Calculated properties

formula & system & functional & remark & core-level As 3d binding-energy shift (relative to the perfect crystal) [eV] \\
\hline
ZB gallium monoarsenide & Vac$_{As}$-Cu$_{Ga}$ pair, charge -1, atom: As with 1 Cu at 2.30 Å and 3 Ga at 2.41 to 2.43 Å, 2.3 Å from the defect & HSE06 ΔSCF on r2SCAN geometries & such values missed their lab check; one k-point can split like atoms by about 0.3 eV & -0.75 \\